Calculated properties

Calculations on Ru as a dilute alloying solute in rhombohedral bismuth (space group R-3m, No. 166) with r2SCAN+rVV10 (remark: it replaces Bi) yield a solution energy referenced to the solute's elemental chemical potential of 2.23 eV, an enthalpy of solution at saturation of 2.23 eV and a ΔV of -32.1 Å³ per solute atom.
Calculations on Mo as a dilute alloying solute in HfRhGa (space group P-62m, No. 189) with DFT (r2SCAN) (remark: it replaces Rh; with a chemical potential of -1.41 eV for the replaced atom) yield a solution energy referenced to the solute's elemental chemical potential of 0.79 eV.
Calculations on In as a dilute alloying solute in Y2BiO2 (space group I4/mmm, No. 139) with DFT (r2SCAN) (remark: it replaces Bi; with a chemical potential of -0.93 eV for the replaced atom) yield a solution energy referenced to the solute's elemental chemical potential of 0.19 eV.
With r2SCAN+rVV10, we obtain for Co as a dilute alloying solute in graphite (carbon) (space group P63/mmc, No. 194) (remark: it replaces C) a solution energy referenced to the solute's elemental chemical potential of 4.91 eV, an enthalpy of solution at saturation of 4.91 eV, a ΔV of 3.3 Å³ per solute atom and a magnetic moment of the solute atom of 0.2 μB.
Calculations on Ga as a dilute alloying solute in ordered Sn0.125Ge0.875 (space group P-43m, No. 215) with DFT (r2SCAN) (remark: it replaces Sn; with a chemical potential of 0.0 eV for the replaced atom) yield a solution energy referenced to the solute's elemental chemical potential of -0.20 eV.
Calculations on a dilute Si solute in AlB2-type YB2 (space group P6/mmm) with DFT (r2SCAN) (remark: it replaces B; with a chemical potential of -0.94 eV for the replaced atom) yield a solution energy referenced to the solute's elemental chemical potential of -1.02 eV.
Calculations on Mg as a dilute alloying solute in Y7Rh3 (space group P63mc, No. 186) with DFT (r2SCAN) (remark: it replaces Y; with a chemical potential of -0.11 eV for the replaced atom) yield a solution energy referenced to the solute's elemental chemical potential of 0.06 eV.
With DFT (r2SCAN), we obtain for Si as a dilute alloying solute in Ti3VN4 (space group Pm-3m, No. 221) (remark: it replaces Ti; with a chemical potential of -2.86 eV for the replaced atom) a solution energy referenced to the solute's elemental chemical potential of 0.75 eV.
Calculations on a dilute O solute on B's site in Mo2RuB2 (space group Pnnm) with DFT (r2SCAN) (remark: with a chemical potential of -0.77 eV for the replaced atom) yield a solution energy referenced to the solute's elemental chemical potential of -0.03 eV.
With DFT (r2SCAN), we obtain for Hf as a dilute alloying solute in beta-tungsten (remark: it replaces W) a solution energy referenced to the solute's elemental chemical potential of 0.21 eV and a ΔV of 3.8 Å³ per solute atom.
Calculations on Cu as a dilute alloying solute in ScZrN2 (space group P4/mmm, No. 123) with DFT (r2SCAN) (remark: it replaces Sc; with a chemical potential of -3.49 eV for the replaced atom) yield a solution energy referenced to the solute's elemental chemical potential of 1.35 eV.
With DFT (r2SCAN), we obtain for Si as a dilute alloying solute in palladium (remark: it replaces Pd) a solution energy referenced to the solute's elemental chemical potential of -1.72 eV, an enthalpy of solution at saturation of 0.77 eV and a ΔV of -3.9 Å³ per solute atom.
With DFT (r2SCAN), we obtain for dilute B at the Ge position in lanthanum aluminum germanide (space group I41md, No. 109) (remark: with a chemical potential of -1.18 eV for the replaced atom) a solution energy referenced to the solute's elemental chemical potential of 0.18 eV.
Calculations on Cu as a dilute alloying solute in bcc tantalum with DFT (r2SCAN) (remark: it replaces Ta) yield a solution energy referenced to the solute's elemental chemical potential of 0.74 eV, an enthalpy of solution at saturation of 0.74 eV, a ΔV of -5.7 Å³ per solute atom and a maximum binding energy between the solute and a neighbouring vacancy of 0.50 eV.
With DFT (r2SCAN), we obtain for Al as a dilute alloying solute in HfMnSb2 (space group P-3m1, No. 164) (remark: it replaces Mn; with a chemical potential of -0.35 eV for the replaced atom) a solution energy referenced to the solute's elemental chemical potential of 0.17 eV.
With DFT (r2SCAN), we obtain for Nb as a dilute alloying solute in ZrCuSiAs (space group P4/nmm, No. 129) (remark: it replaces Zr; with a chemical potential of -2.41 eV for the replaced atom) a solution energy referenced to the solute's elemental chemical potential of -1.08 eV.